First-principles data

Q: What does r²SCAN with HSE06 band edges give for La vacancy in LaNbO4 (I41/a) (remark: further charges may be stable)?
A: The spectral width of the emission at T = 300 K (e⁻ capture, initial q = -2) is 0.66 eV.

Q: What does r²SCAN with HSE06 band edges give for a Mg_Sc center in double perovskite Ca2ScSbO6 (remark: further charges may be stable)?
A: The spectral width of the emission at T = 300 K (e⁻ capture, initial q = 0) is 0.67 eV.

Q: What does r²SCAN with HSE06 band edges give for a N_Al center in monoclinic ordered Ga0.75Al0.25N (Pm)?
A: The PL FWHM (300 K, hole capture, initial charge 0) is 0.47 eV.

Task: estimate the r²SCAN with HSE06 band edges result for a Gd_Al center in 4H-aluminum nitride (P63mc) (site 2a at 0 0 0).
Answer: spectral width of the emission at T = 300 K (e⁻ capture, initial q = +1) 0.56 eV

Task: estimate the r²SCAN with HSE06 band edges result for a Se_P center in orthorhombic ZnSnP14 (Pnma) (site 8d at 0.14 0.05 0.12).
Answer: PL FWHM (300 K, hole capture, initial charge 0) 0.41 eV

Q: What does r²SCAN with HSE06 band edges give for interstitial S in HP2-SiS2 (P21/c)?
A: The spectral width of the emission at T = 300 K (e⁻ capture, initial q = +1) is 0.46 eV.

Task: estimate the r²SCAN with HSE06 band edges result for a Mg_Al center in monoclinic AlV3O9 (C2/c).
Answer: spectral width of the emission at T = 300 K (e⁻ capture, initial q = 0) 0.61 eV

Q: What does r²SCAN with HSE06 band edges give for a Ge_Zr center in scheelite-type zirconium germanate (remark: further charges may be stable)?
A: The PL FWHM (300 K, hole capture, initial charge -2) is 0.66 eV.

Task: estimate the r²SCAN with HSE06 band edges result for a Li_Mg center in cubic magnesium nitride (Mg3N2) (Ia-3) (remark: further charges may be stable).
Answer: spectral width of the emission at T = 300 K (e⁻ capture, initial q = 0) 0.44 eV

Q: What does r²SCAN with HSE06 band edges give for a Mn_Ga center in wurtz-stannite AgCd2GaS4?
A: The spectral width of the emission at T = 300 K (e⁻ capture, initial q = 0) is 0.30 eV.

Q: What does r²SCAN with HSE06 band edges give for an Al_Mg center in orthorhombic Mg3WN4 (Pmn21) (site 4b at 0.25 0.33 0.5) (remark: further charges may be stable)?
A: The PL FWHM (300 K, hole capture, initial charge 0) is 0.63 eV.

Task: estimate the r²SCAN with HSE06 band edges result for a P_Ga center in cubic ordered Ga0.25Al0.75P (P-43m).
Answer: spectral width of the emission at T = 300 K (e⁻ capture, initial q = +2) 0.29 eV